Calculated properties

formula & space group & system & functional & work function [eV] \\
\hline
InSc2Se4(001) slab & Cmcm & half a plane of InSe termination above Se & r2SCAN & 4.59 \\
FeZrSi(101) slab & Pnma & ZrSi termination above Zr & r2SCAN & 3.52 \\
Rh5ScY4(001) slab & P4/mmm & half a plane of Y termination above Rh, Y, Rh and Sc & r2SCAN & 2.29 \\
thulium nickel borocarbide (TmNi2B2C) & I4/mmm & (001) face, B termination above 2 Ni & r2SCAN & 5.60 \\